DFT results

Compound & Symmetry & Theory & Nearest-neighbour Nb–Rh distance [Å] & Nearest-neighbour Nb–Zn distance [Å] & Nearest-neighbour Rh–Zn distance [Å] \\
\hline
NbRhZn2 & F-43m & r2SCAN meta-GGA & 2.67 & 2.67 & 2.67 \\